We ran DFT-r2SCAN on Hf3Co8In (space group P3m1) and found that its states at the Fermi level per eV per atom of its element (Hf 5d) is 0.48, its states at the Fermi level per eV per atom of its element (Co 3d) is 1.10, its states at the Fermi level per eV per atom of its element (In 5s) is 0.032 and its states at the Fermi level per eV per atom of its element (In 5p) is 0.29. We ran DFT-r2SCAN on CaAu2Zn (space group R-3m, rhombohedral) and found that its states at the Fermi level per eV per atom of its element (Ca 3d) is 0.32, its states at the Fermi level per eV per atom of its element (Au 5d) is 0.049 and its states at the Fermi level per eV per atom of its element (Zn 3d) is 0.005. We ran DFT-r2SCAN on Sc11Ga4Al9 (space group Cmmm, orthorhombic) and found that its states at the Fermi level per eV per atom of its element (Sc 3d) is 0.58, its states at the Fermi level per eV per atom of its element (Ga 4s) is 0.008, its states at the Fermi level per eV per atom of its element (Ga 4p) is 0.15 and its states at the Fermi level per eV per atom of its element (Al 3p) is 0.11. When Ca4AuBi (space group P21/m) is calculated with DFT-r2SCAN, the states at the Fermi level per eV per atom of its element (Ca 3d) is 0.28, the states at the Fermi level per eV per atom of its element (Au 5d) is 0.027, the states at the Fermi level per eV per atom of its element (Bi 6s) is 0.013 and the states at the Fermi level per eV per atom of its element (Bi 6p) is 0.088. When Sc3RhZn8 (space group R3m) is calculated with DFT-r2SCAN, the states at the Fermi level per eV per atom of its element (Sc 3d) is 0.90, the states at the Fermi level per eV per atom of its element (Rh 4d) is 0.36 and the states at the Fermi level per eV per atom of its element (Zn 3d) is 0.011. When SmPtSn (space group Pnma, orthorhombic) is calculated with DFT-r2SCAN, the states at the Fermi level per eV per atom of its element (Sm 5d) is 0.61, the states at the Fermi level per eV per atom of its element (Pt 5d) is 0.23, the states at the Fermi level per eV per atom of its element (Sn 5s) is 0.033 and the states at the Fermi level per eV per atom of its element (Sn 5p) is 0.42. When Ca3Ag2Ge4 (space group C2/m, monoclinic) is calculated with DFT-r2SCAN, the states at the Fermi level per eV per atom of its element (Ca 3d) is 0.40, the states at the Fermi level per eV per atom of its element (Ag 4d) is 0.072, the states at the Fermi level per eV per atom of its element (Ge 4s) is 0.039 and the states at the Fermi level per eV per atom of its element (Ge 4p) is 0.58. When Zr5Sn3P (space group P63/mcm) is calculated with DFT-r2SCAN, the states at the Fermi level per eV per atom of its element (Zr 4d) is 0.63, the states at the Fermi level per eV per atom of its element (Sn 5s) is 0.006, the states at the Fermi level per eV per atom of its element (Sn 5p) is 0.095 and the states at the Fermi level per eV per atom of its element (P 3p) is 0.18.